{"formula": "bare (110) surface of NiAl", "case": "ordered monolayer of the carboxylic acid C12H24O2 (R-COOH → RCOO* + ½ H2, R = undecyl), 4.33 molecules per square nanometre, with 1 in the computational cell", "xc": "rev-vdW-DF2", "remark": "this kind of calculation missed its lab check; such changes were mostly too negative", "overlayer-induced change in work function ΔW [eV]": -1.74}